Task: estimate the r²SCAN+rVV10 result for antipolar orthorhombic (Pbca) ZrO2 co-doped with 3.12 cat.% In and 3.12 cat.% Nb (no applied stress, one SQS realization with cell contents Zr30InNbO64).
Answer: average effective coordination number of In 6.8, average bond distance of In to its bonded neighbors 2.209 Å, average effective coordination number of Zr 6.8, average bond distance of Zr to its bonded neighbors 2.149 Å, average effective coordination number of Nb 6.6 and average bond distance of Nb to its bonded neighbors 2.050 Å

Task: estimate the r²SCAN+rVV10 result for tetragonal (P42/nmc) HfO2 with In on 6.25% of the cation sites and compensating vacancies on 1.56% of the O sites (stress-free, one quasi-random Hf30In2O63 cell) (remark: the tetragonal cell is distorted, and is tetragonal only on average).
Answer: average effective coordination number of In 6.1, average bond distance of In to its bonded neighbors 2.185 Å, average effective coordination number of Hf 6.7, average bond distance of Hf to its bonded neighbors 2.136 Å, average effective coordination number of O 3.4 and average bond distance of O to its bonded neighbors 2.138 Å

Task: estimate the r²SCAN+rVV10 result for In-substituted m-phase HfO2 (P21/c) with an In cation fraction of 12.5% and a compensating O-vacancy fraction of 3.12% (no applied stress, one SQS realization with cell contents Hf28In4O62).
Answer: average effective coordination number of In 6.0, average bond distance of In to its bonded neighbors 2.167 Å, average effective coordination number of Hf 6.6, average bond distance of Hf to its bonded neighbors 2.120 Å, average effective coordination number of O 3.4 and average bond distance of O to its bonded neighbors 2.126 Å

Task: estimate the r²SCAN+rVV10 result for Pbcn-phase HfO2 with In and Ta substituting 12.5% and 12.5% of the cations, respectively (no applied stress, one SQS realization with cell contents Hf24In4Ta4O64).
Answer: average effective coordination number of In 5.8, average bond distance of In to its bonded neighbors 2.148 Å, average effective coordination number of Hf 5.8, average bond distance of Hf to its bonded neighbors 2.079 Å, average effective coordination number of Ta 5.7 and average bond distance of Ta to its bonded neighbors 1.983 Å

Q: What does r²SCAN+rVV10 give for In-substituted rutile TiO2 (8-f.u. supercell, 2 In_Ti, 1 oxygen vacancy) (zero-stress geometry, most favorable configuration found, SG Imm2) (remark: not checked against measurements)?
A: The effective CN of In atoms is 6, the maximum In displacement from the ideal position is 0.09 Å and the maximum O displacement from the ideal position is 0.19 Å.

Q: What does r²SCAN+rVV10 give for monoclinic (P21/c) ZrO2 with In on 6.25% of the cation sites and Ta on 6.25% of the cation sites (stress-free, one quasi-random Zr28In2Ta2O64 cell)?
A: The average effective coordination number of In is 6.5, the average bond distance of In to its bonded neighbors is 2.192 Å, the average effective coordination number of Zr is 6.7, the average bond distance of Zr to its bonded neighbors is 2.141 Å, the average effective coordination number of Ta is 6.6 and the average bond distance of Ta to its bonded neighbors is 2.046 Å.

Q: What does r²SCAN+rVV10 give for antipolar orthorhombic (Pbca) HfO2 co-doped with 3.12 cat.% In and 3.12 cat.% Nb (no applied stress, one SQS realization with cell contents Hf30InNbO64)?
A: The average effective coordination number of In is 6.8, the average bond distance of In to its bonded neighbors is 2.203 Å, the average effective coordination number of Hf is 6.8, the average bond distance of Hf to its bonded neighbors is 2.133 Å, the average effective coordination number of Nb is 6.6 and the average bond distance of Nb to its bonded neighbors is 2.049 Å.

Task: estimate the r²SCAN+rVV10 result for non-polar orthorhombic (Pbcn) HfO2 with In on 3.12% of the cation sites and Ta on 3.12% of the cation sites (stress-free, one quasi-random Hf30InTaO64 cell).
Answer: average effective coordination number of In 5.9, average bond distance of In to its bonded neighbors 2.149 Å, average effective coordination number of Hf 5.8, average bond distance of Hf to its bonded neighbors 2.080 Å, average effective coordination number of Ta 5.8 and average bond distance of Ta to its bonded neighbors 1.989 Å

Q: What does r²SCAN+rVV10 give for (In, Li) co-doped anatase TiO2 (1 In_Ti + 1 Li_i in 8 f.u.) (lowest-energy configuration found, relaxed to zero stress, space group Cm) (remark: not checked against measurements)?
A: The effective CN of In atoms is 5.9, the maximum In displacement from the ideal position is 0.00 Å, the maximum O displacement from the ideal position is 0.22 Å, the average length of the bonds to lithium is 1.945 Å, the shortest Li bond length is 1.916 Å and the effective CN of Li atoms is 4.5.

Q: What does r²SCAN+rVV10 give for P42/nmc tetragonal Hf0.5Zr0.5O2 containing 3.12% indium and 3.12% tantalum on the metal sites (no applied stress, one SQS realization with cell contents Hf15Zr15InTaO64)?
A: The average effective coordination number of In is 6.0, the average bond distance of In to its bonded neighbors is 2.175 Å, the average effective coordination number of Hf is 6.5, the average bond distance of Hf to its bonded neighbors is 2.135 Å, the average effective coordination number of Zr is 6.6 and the average bond distance of Zr to its bonded neighbors is 2.152 Å.

Task: estimate the r²SCAN+rVV10 result for an anatase cell of 8 TiO2 units with 2 In and 2 Ta occupying Ti positions (lowest-energy config. found, stress = 0, SG P-1) (remark: not checked against measurements).
Answer: effective CN of In atoms 5.9, maximum In displacement from the ideal position 0.09 Å, average length of the bonds to tantalum 1.968 Å, shortest Ta bond length 1.907 Å, effective CN of Ta atoms 5.7 and maximum Ta displacement from the ideal position 0.13 Å

Q: What does r²SCAN+rVV10 give for the tetragonal (P42/nmc) phase of ZrO2 doped with In on 6.25% of cation sites, with 1.56% of the O sites vacant for charge compensation (epitaxially strained to the (111) plane of the polar phase at +2% biaxial strain, in its own lowest-energy orientation, single Zr30In2O63 SQS) (remark: the tetragonal cell is distorted, and is tetragonal only on average)?
A: The average effective coordination number of In is 5.7, the average bond distance of In to its bonded neighbors is 2.176 Å, the average effective coordination number of Zr is 6.5, the average bond distance of Zr to its bonded neighbors is 2.148 Å, the average effective coordination number of O is 3.3 and the average bond distance of O to its bonded neighbors is 2.150 Å.

Q: What does r²SCAN+rVV10 give for non-polar orthorhombic (Pbcn) Hf0.5Zr0.5O2 with In on 12.5% of the cation sites and Ta on 12.5% of the cation sites (stress-free, one quasi-random Hf12Zr12In4Ta4O64 cell)?
A: The average effective coordination number of In is 5.8, the average bond distance of In to its bonded neighbors is 2.150 Å, the average effective coordination number of Hf is 5.8, the average bond distance of Hf to its bonded neighbors is 2.079 Å, the average effective coordination number of Zr is 5.7 and the average bond distance of Zr to its bonded neighbors is 2.092 Å.

Q: What does r²SCAN+rVV10 give for vacancy-compensated In-doped HfO2 in the antipolar Pbca structure, 18.8% In on cation sites, 4.69% V_O on O sites (no applied stress, one SQS realization with cell contents Hf26In6O61)?
A: The average effective coordination number of In is 6.0, the average bond distance of In to its bonded neighbors is 2.181 Å, the average effective coordination number of Hf is 6.6, the average bond distance of Hf to its bonded neighbors is 2.124 Å, the average effective coordination number of O is 3.4 and the average bond distance of O to its bonded neighbors is 2.133 Å.